Calculated properties

Pb4Se4SnTe (space group No. 8), Sn_Se⁰ (site 2 of 4), 30-atom cell, from the pure elements by PET-OMat-S (machine-learned potential) => formation energy E_f 2.46 eV
MoS2Te2W, atomically thin sheet by r2SCAN (remark: doubtful) => ionization potential 4.45 eV